First-principles data

| Crystal | System | Theory | Remark | Result |
|---|---|---|---|---|
| amorphous SiO2 with 4.1 OH per nm², carrying the product of Ru(chd)(CO)3 → Ru(chd)(CO)2* + CO | reaction Ru(chd)(CO)2* + H2 → Ru(chd)(CO)(H2)* + CO (with the co-reactant's H-H bond parted), surface cell area 1.45 nm² | rev-vdW-DF2//r2SCAN+rVV10 | not checked against measurements; one patch of a glass that a learned potential made; the precursor's own reaction is doubtful; the slab has a lower form | reaction energy before product desorption, relative to the separated reactants 1.22 eV; energy of the separated products relative to the separated reactants 1.32 eV; E_des of the gaseous product 0.10 eV |
| Ru(0001) with 1 ML of H in fcc sites | O atom (in C2H5O; bonded to C, and to 3 Ru of the surface) of reacted MeCHO (turned into C2H5O (with H from the slab, on Ru)), at a coverage of 0.99/nm² | PBEsol ΔSCF on r2SCAN+rVV10 geometries | not checked against measurements; other products may be lower | core-level O 1s binding-energy shift (relative to O bonded to C in gaseous MeCHO, after adding the adsorbate-free surface's work function) -1.97 eV |
| reaction intermediate of NbCl₅ + BH₃ → NbHCl₄ + BH₂Cl (ligand exchange, gas phase) | singlet spin state, old bonds retained alongside the new | PW6B95-D3(BJ)//ωB97X-D3(BJ) | not checked against measurements | 298 K enthalpy referenced to the isolated reactants -81.0 kJ/mol |
| SiHN(C(CH3)(NCH(CH3)2))(CH(CH3)2) adsorbed on Co/Si-terminated CoSi(100) | - | RPBE//rev-vdW-DF2 | the same calculation in rev-vdW-DF2 missed its lab check | ΔE_form (ref. CH₄(g), NH₃(g), SiH₄(g), H₂(g)) 8.25 eV |